First-principles data

crystal & symmetry & case & theory & remark & result \\
\hline
the reaction SiH3N(C(CH3)(NCH(CH3)2))(CH(CH3)2)* → SiH2N(C(CH3)(NCH(CH3)2))(CH(CH3)2)* + H* on Co/Si-terminated CoSi2(110) & - & - & harmonic transition-state theory on rev-vdW-DF2 & this method missed its lab check on barriers; it probably has a faster way to split & log10 of the site-normalized backward rate constant in s⁻¹ at unit coverages, 300 °C -2.2; log10 of the fraction of gas-phase collisions with the surface that lead to reaction at 300 °C -4.0 \\
amorphous In-Zn oxide (In:Zn = 5:1) & - & In atom (bonded to 6 O; to 5 O without the defect; 2.62 Å from the defect) at interstitial H (charge +1; as a hydroxyl; nearest metals In at 2.6 Å, In at 2.7 Å, In at 2.7 Å, In at 2.8 Å and In at 2.8 Å) & HSE06 on r²SCAN geometries & such values missed their lab check, which had only other elements; a learned potential made the glass & QCC C_Q for In-115 -207 MHz \\
α-cristobalite SiO$_{2}$(101) surface with 4.9 single silanol groups/nm² & - & reaction O-AlMe2* + MeNH2 → O-AlMe(NHMe)* + CH4 (co-reactant's ligand exchange; following O-H* + AlMe3 → O-AlMe2* + CH4; the grafted Al is bonded to one O and one OH of the surface), cell area 1.63 nm² & r²SCAN+rVV10 & not checked against measurements & E(separated products) − E(separated reactants) at the best site found -1.27 eV; net energy change for adsorption plus surface reaction, starting from separated reactants and excluding product desorption -0.58 eV \\
AlN(10$\bar{1}$0) with 1 ML OH atop surface Al and 1 ML H atop surface N (one per site) & - & band of the symmetric N-C stretch of CH3 bonded to N (mixed with the rock of CH3 bonded to N; 3 modes per cell) at the reacting site after the step O-H* + Hf(NMe2)4 → O-Hf(NMe2)3* + HNMe2, 0.9 nm² surface cell & DFT (PBEsol) & not checked against measurements; the product may have lower forms & I$_{IR}$ per cell (E ⊥ surface) 25 km/mol \\
amorphous oxide of In and Ga in the atomic ratio 3:1 & - & In atom (neighbours O at 2.09, 2.14, 2.20, 2.28 and 2.51 Å; H at 1.86 Å; nearest metal In at 3.06 Å; 1.86 Å from the defect) at an O vacancy holding one H (charge +1; as H on metal; the missing O was bonded to 3 In and 1 Ga; nearest metals In at 2.0 Å, In at 2.4 Å, Ga at 2.5 Å, In at 2.6 Å and In at 2.8 Å) & r2SCAN meta-GGA & not checked against measurements; a learned potential made the glass; includes a lasting rearrangement of the glass; without the cell's charged background, about 0.2 eV higher per unit of positive charge; with the core hole its sign may differ & In 1s binding energy shift without final-state effects, relative to the In average in the defect-free film 0.22 eV; initial-state In 1s core-level shift (CLS) from the same atom's binding energy in the pristine structure 0.35 eV \\
MoC & P-6m2 & Ir migration by the vacancy mechanism, on Mo's site, paired with a vacancy of Mo & r2SCAN meta-GGA & - & QTAIM charge of Ir in the ground-state configuration 0.36 e; magnetic moment of the iridium atom in the minimum-energy configuration 0 μB; ground-state relaxation volume -3.2 Å³; closest Ir-C contact in the lowest-energy structure 2.18 Å \\
carbon (C) & Fd$\bar{3}$m, #227 & pair made of a substitutional Ge dopant and a substitutional Be dopant, global-minimum configuration found for each charge state & r2SCAN meta-GGA & - & relaxation volume of the defect with charge -1, electron chemical potential at the VBM 13.4 Å³; ΔV$_{rel}$ (q = -1, E$_{F}$ = E$_{C}$) 12.5 Å³; linear strain dependence of the formation energy under in-plane biaxial tension on (001), defect charge -1, Fermi level pinned at the valence band edge -671 meV/%; lowest slope of formation energy vs. tensile strain among defect orientations, uniaxial stress along [110], charge -1, Fermi level at the valence band maximum -400 meV/%; maximum strain derivative of the defect formation energy over orientations, uniaxial tension along [110], charge state -1, Fermi level at the VBM -262 meV/% \\
hexagonal lanthanum(III) oxide & P$\bar{3}$m1, #164 & pair made of the La vacancy and Si incorporated on the La sublattice, charge -1, spin 1/2, about C1 symmetry, nucleus: La with 7 O at 2.35 to 2.67 Å, 2.49 Å from the atom with the most spin, mean of 2 alike & PBEsol on HSE06 geometries & this charge is never the stable one; the isotropic part lacks core polarization & ¹³⁹La isotropic hyperfine coupling constant -26.1 MHz; axial component T of the ¹³⁹La A-tensor (A∥ = a$_{iso}$ + 2T) 2.26 MHz \\
4H-carborundum & - & pair made of O incorporated on the C sublattice and N incorporated on the C sublattice, at two h-type C lattice sites, spin moment 1 μB in the +2 charge state and 0 μB in the +1 charge state, the +1 state being metastable rather than the lowest-energy form & HSE06 hybrid DFT & the pair isn't bound at some charges; other motions may carry the capture; such barriers missed their lab check, and real ones can be far lower & electron capture barrier from Marcus theory (initial charge state +2) 0.07 eV \\
initially bare amorphous HfO2, then modified (O replaced by 2 F: 7.5 per nm²) & - & recoil ejection of HfF from the surface, kick along the outward normal to the group HfF as a whole, which has 6 Hf-F bonds to the surface and whose Hf lies 1.82 Å below the highest atom, 1.19 nm² cell at 0 K & r2SCAN meta-GGA & not checked against measurements; a learned potential made the glass & frozen-fragment dissociation energy for loss of neutral HfF 22.72 eV \\
amorphous oxide of In and Ga in the atomic ratio 1:5 & - & O atom (bonded to 3 Ga at 1.85 to 2.00 Å), quenched structure 6, no defects & r²SCAN with semicore states & such values missed their lab check; a learned potential made the glass & oxygen-17 quadrupolar coupling C_Q 5.55 MHz \\
C on Si's site with added F near the interface of SiO2 on the polar faces of 4H-SiC & - & 5.8 Å into the 4H-SiC from interface 1, the Si face, (0001), of 4H-SiC against SiO2 & HSE06 hybrid DFT & one site in one model & net spin magnetic moment in charge state +2 1 μB; largest local magnetic moment by Hirshfeld analysis, on C, charge state +2 0.45 μB \\
bare β-Ga2O3(010) & - & surface O atom (bonded to 4 Ga; 1.5 Å below the adsorbate-free surface's top heavy atom) beside reacted BCl3 (split into BCl2 (on Ga and O) and Cl (on Ga)), coverage 0.73 per nm² & HSE06 ΔSCF on r²SCAN+rVV10 geometries & its lab check passed, but had no case like this; the surface is metastable, as it has a lower form; other products may be lower & E$_{B}$(O 1s) (adsorbate-free surface E$_{vac}$ = 0, calibrated to one experimental line) 536.81 eV; O 1s binding energy shift relative to the substrate peak 0.52 eV \\
cubic Y2O3 & Ia-3 & Al on Y's site next to Ca on Y's site, charge 0, spin 1/2, on the Y site with 6 O at a mean 2.28 Å and the Y site with 6 O at a mean 2.28 Å, about C1 symmetry, nucleus: O with 2 Y at 2.22 to 2.28 Å and 1 Ca at 2.37 Å, with the most spin & HSE06 hybrid DFT & a lower, rearranged state exists & ¹⁷O Fermi contact term -41.5 MHz; ¹⁷O anisotropic hfi parameter (A∥ − a)/2 -122 MHz; ¹⁷O C$_{Q}$ -14.9 MHz; nuclear quadrupole coupling asymmetry η 0.06; atomic spin population (Voronoi partitioning) 0.830 electrons; spin-up minus spin-down s occupation in the atom's PAW sphere 0.011 electrons \\
antiparallel bilayer MgI$_{2}$ with the upper layer slid 1/6 of the unit cell's long diagonal away from AbC CbA stacking & - & sites lettered from the bottom, anions in capitals, AbC AcB is at 1/3 & r²SCAN+rVV10 & not checked against measurements & total energy relative to the AbC AcB stacking 40.10 meV per unit cell; vdW gap d$_{vdW}$ (atomic plane to atomic plane) 3.992 Å; electrostatic potential difference (vacuum above minus vacuum below) 0.5 mV \\
wurtzite indium(III) nitride & - & Li incorporated on the In sublattice & HSE06 hybrid DFT & - & nearest-neighbour Li–N distance, charge state +2 1.90 Å; Δr(Li) from the lattice site, q = +2 1.01 Å \\